When Mn on Bi's site in Aurivillius-phase SrBi2Ta2O9 in Cmc21 is calculated with HSE06 (remark: less sure for a partly filled d or f shell; the host's gap is unsure; this method missed its lab check), the (+4/+3) level relative to the valence band maximum is 0.30 eV, the (+4/+3) level's depth below the conduction band minimum is 3.45 eV, the (+3/+1) level relative to the valence band maximum is 0.70 eV, the (+3/+1) level's depth below the conduction band minimum is 3.06 eV, the (+1/0) level relative to the valence band maximum is 0.99 eV and the (+1/0) level's depth below the conduction band minimum is 2.77 eV.
When CO on GaN(10-10) with each top-layer Ga capped by one F and each top-layer N by one H (non-dissociative adsorption, θ = 1.01 nm⁻²) is calculated with HSE06-D3//r2SCAN+rVV10 (remark: not checked against measurements), the ΔE_ads (negative means binding) is -0.29 eV.
When a silver-for-magnesium substitution in B1 magnesia (charge 0, spin 1/2, about D4h symmetry, nucleus: Mg with 6 O at 2.09 to 2.13 Å, 2.99 Å from the atom with the most spin, mean of 8 alike) is calculated with HSE06 (remark: the isotropic part lacks core polarization), the ²⁵Mg principal hyperfine coupling constant of smallest magnitude is 0.41 MHz, the intermediate-magnitude principal value of the ²⁵Mg hyperfine tensor is 0.67 MHz and the ²⁵Mg principal hyperfine coupling constant of largest magnitude is 0.76 MHz.
We ran transition-state theory on HSE06-D3(BJ)//r2SCAN+rVV10 on the reaction I* + H* → HI(g) (recombinative desorption) at the two atoms of one dimer (Ge-I and Sn-H) on Ge(001)-(2×1) with no spectator adsorbates around the reaction site (surface supercell of 2.56 nm²) (remark: r2SCAN+rVV10 missed its lab check on barriers; the products lie above the transition state) and found that its log₁₀ of the first-order rate constant for barrier crossing at 300 °C, in s⁻¹ is 0.9, its log₁₀ of the first-order rate constant for barrier crossing at 400 °C, in s⁻¹ is 2.8 and its log₁₀ of the first-order rate constant for barrier crossing at 500 °C, in s⁻¹ is 4.1.
We ran PBEsol on rescaled r2SCAN geometries on a free-standing 3.11 nm thick (111) film of Ir in Fm-3m (14 atomic layers, with 7.8 N atoms/nm² adsorbed in an ordered layer on the top face, 300 K, current along [1-21]) (remark: not checked against measurements) and found that its ballistic conductance per unit width at E − EF = -0.2 eV is 60.1 G₀/nm, its ballistic conductance per unit width at E − EF = -0.1 eV is 61.4 G₀/nm, its ballistic conductance per unit width at E − EF = +0.1 eV is 59.2 G₀/nm and its ballistic conductance per unit width at E − EF = +0.2 eV is 58.7 G₀/nm.
We ran PBEsol + harmonic transition-state theory on rescaled r2SCAN geometries and vibrations on N_i migration in cubic trinickel aluminide in No. 221 (in 1 bar NH3 + 1 bar H2, dilute limit assumed, compound phases excluded) (remark: not checked against measurements; run without spin, though r2SCAN would give the crystal moments) and found that its log₁₀ of the permeability Φ (atoms m⁻¹ s⁻¹) at 100 °C is -13.1.
We ran r²SCAN on a pair made of a sulfur-for-oxygen substitution and a magnesium-for-hafnium substitution in monoclinic hafnium dioxide in No. 14 (global-minimum configuration found for each charge state) (remark: not checked against measurements) and found that its lowest diagonal component of the elastic dipole tensor in its principal axes, for charge state +2 and a Fermi level at the valence band edge (positive if it swells the crystal) is 4.7 eV, its intermediate principal component of the defect elastic dipole in charge state +2, Fermi energy at the valence-band maximum, positive for a defect that expands the host is 13.4 eV and its P1 in the +2 charge state for EF = Ev (elastic dipole principal values ordered P1 ≥ P2 ≥ P3, positive for dilatation of the crystal) is 14.3 eV.
When the reaction Si3H8* → SiH3SiH2* + SiH3* on Ni-terminated δ-Ni2Si(100) (axes b < a < c) precovered with 5.7 CO per nm² (1.05 nm² cell) is calculated with rev-vdW-DF2 (remark: this method missed its lab check on clean surfaces' barriers; the layer rearranges into a higher form than its reference, and a lower one may exist; the barrier may be too high, as the path starts above the reactants' lowest state), the reverse Ea relative to isolated adsorbed products is 2.23 eV.
We ran r2SCAN+rVV10 on Mg-Ti co-doped h-BN-like GaN (8.33% Mg, 8.33% Ti of cation sites), constrained to be planar (epitaxially strained to the (0001) plane of the wurtzite phase at -2% biaxial strain, single Ga40Mg4Ti4N48 SQS) and found that its volume/cation is 21.92 Å³, its axial ratio c/a is 1.635 and its average biaxial film stress σf (compressive negative) is -30.5 GPa.
We ran PBE0-D3(BJ)/SMD//B3LYP-D4 on the aqueous-phase reaction between HCl and GeF3(NH2) forming NH3 and GeF3Cl (un-ionized molecules at 1 M in pure water, without explicit solvation) (remark: checked against only a few measurements) and found that its ΔG at 25 °C is -14.4 kJ mol⁻¹.
When gaseous TePhCl (name: chloro(phenyl)tellurium) is calculated with G0W0@ωB97X-D3(BJ)//ωB97X-D3(BJ), the binding energy of occupied level 1 counted down from the HOMO, degenerate levels counted once is 8.2 eV.
When a suspended 0.48 nm diameter [100]-oriented nanowire of cubic OsAl in No. 221 (4 atoms/cell, cell formula Al2Os2) is calculated with r²SCAN, the average change in bond distances from the unrelaxed bulk cut to the optimized geometry is -3.9 % and the maximum wire width measured from nucleus to nucleus is 2.8 Å.
We ran HSE06-D3(BJ)//r2SCAN+rVV10 with a ωB97M-V cluster correction on the etch step (*Ge)2(*GeBr)GeBr + NH3(g) → (*Ge)2(*GeBr)Ge(NH2) + HBr(g) (NH3 replacing Br) on Ge(100)-(2×1), with one Br on each dimer atom (1.28 nm² cell) (remark: not checked against measurements) and found that its adsorption energy E_ads before reaction (negative = exothermic) is -0.19 eV, its E(separated products) − E(separated reactants) is 0.81 eV, its reaction energy before product desorption (relative to isolated reactants) is 0.57 eV and its desorption energy E_des of the volatile product is 0.24 eV.
When dissolved W in Ru2Al3 in I4/mmm (rich limits set by the pure elements or spontaneous vacancies, ignoring other compounds) is calculated with RPBE on r2SCAN geometries (remark: the same calculation in r2SCAN missed its lab check), the activation energy for Al-vacancy-mediated diffusion at equilibrium under Ru-rich conditions, referenced to the most stable site is 3.02 eV and the Al-rich equilibrium activation enthalpy of diffusion via V_Al, with its most stable site as the zero of energy is 4.42 eV.
When an arsenic-for-oxygen substitution in c-indium sesquioxide (q = +3, As relaxed into a vacancy–As_i-like complex, phonon–electron scattering omitted, n_def = 1 × 10^20 cm^-3) is calculated with HSE06 (partly with r2SCAN force constants) + T-matrix and Boltzmann transport (remark: the same calculation in r2SCAN missed its lab check on dopants that give free carriers; the defect's scattering is probably a little low), the lattice contribution to thermal conductivity at 300 K including boundary scattering with Lb = 20 nm is 2.75 W m⁻¹ K⁻¹, the lattice contribution to thermal conductivity at 300 K including boundary scattering with Lb = 100 nm is 3.71 W m⁻¹ K⁻¹ and the lattice contribution to thermal conductivity at 300 K including boundary scattering with Lb = 1000 nm is 5.48 W m⁻¹ K⁻¹.
We ran rev-vdW-DF2 on the reaction SiH3CH3* → CH3* + SiH3* on Si-terminated tetragonal WSi2(112) precovered with 12.9 O per nm² (1.24 nm² cell) (remark: not checked against measurements; the surface itself rearranges; may include a further rebuilding of the surface) and found that its reaction energy for separately adsorbed reactants and products is 0.06 eV.
When a BaTiO3-based perovskite alloy with 1 Zn on the Ti sublattice and 2 La on the Ba sublattice per 8 formula units (most stable configuration found, fully relaxed, monoclinic Cm, pseudocubic a ≤ b ≤ c) is calculated with PBEsol (remark: not checked against measurements), the lattice constant a is 3.946 Å, the b is 3.986 Å, the length of lattice vector c is 3.986 Å, the volume per formula unit is 62.69 Å³, the mean octahedron–anion–octahedron bond angle is 172.5 ° and the maximum angular distortion of the unit cell from 90° is 0.4 °.
We ran PBEsol on HSE06 geometries on a pair made of a tungsten-for-hafnium substitution and a lanthanum-for-zirconium substitution in hafnium zirconate in No. 7 (polar orthorhombic phase, Hf and Zr in alternate (001) planes, charge 0, spin 1/2, about C1 symmetry, nucleus: Hf with 7 O at 2.04 to 2.25 Å, 3.84 Å from the atom with the most spin) (remark: hardly checked against measurements for such a metal; the isotropic part lacks core polarization) and found that its Hf-177 isotropic HFCC is 4.83 MHz and its ¹⁷⁷Hf dipolar HFC A_dip (A∥ = A_iso + 2A_dip) is 0.53 MHz.
When cleavage of the PtBr(CO)2–Br bond in gas-phase PtBr2(CO)2 is calculated with CCSD(T)//ωB97X-D3(BJ) (remark: not checked against measurements), the BDE(0 K) is 2.87 eV.
We ran DD-PBE0 on HSE06 geometries on Ti on Si's site next to interstitial C in 4H-SiC in P63mc (4H polytype, charge -1, spin 1/2, on the quasi-cubic site of Si, about Cs symmetry, nucleus: Si with 4 C at 1.80 to 1.90 Å, 2.62 Å from the atom with the most spin, mean of 2 alike) (remark: the isotropic part lacks core polarization) and found that its isotropic part of the ²⁹Si hyperfine tensor is -138 MHz and its b(²⁹Si) (A∥ = a + 2b) is -9.10 MHz.
When the sixth transition state in the aqueous cleavage of the Si-N bond of SiF3-N(SiH3)2 (a cluster model of silicon nitride) by H3PO4 (2 further explicit waters, etchant at 1 mol/L, associative path; at this point: Si-N breaks and H transfer) is calculated with B3LYP-D4/C-PCM, the Si-N bond distance (bond to the leaving group) is 2.918 Å and the imag. freq. (abs. value) is 55 cm-1.
When an ordered monolayer of C6H6O (R-OH → RO* + ½ H2, R = phenyl) on bare RuAl(110) is calculated with r2SCAN+rVV10 on rev-vdW-DF2 geometries (remark: this kind of calculation missed its lab check; r2SCAN+rVV10's magnetism here may be an artefact; at one density or more, a ring has leant over, and binds through its carbons), the packing density with the lower energy per molecule (3.19 vs. 3.99) is 3.19 molecules/nm².
We ran HSE06 on a pair made of a tantalum-for-tin substitution and an aluminum-for-tin substitution in rutile stannic oxide (global-minimum configuration found for each charge state) (remark: not checked against measurements) and found that its trace of the relaxation volume tensor for q = +1, EF at the VBM is -8.8 Å³ and its relaxation volume for q = +1, EF at the CBM is 0.0 Å³.
We ran LAK on r2SCAN geometries on an In atom (bonded to 5 O; 3.59 Å from the defect) at an O vacancy (charge +2; the missing O was bonded to 1 In and 2 Ga; nearest metals Ga at 1.8 Å, In at 2.4 Å, Ga at 2.7 Å, Ga at 3.2 Å and In at 3.6 Å) in amorphous multicomponent oxide with In, Ga and Zn cations in a mole ratio of 1:1:2 (remark: such values missed their lab check, which had only other elements; a learned potential made the glass) and found that its ¹¹⁵In NQCC (C_Q) is 155 MHz.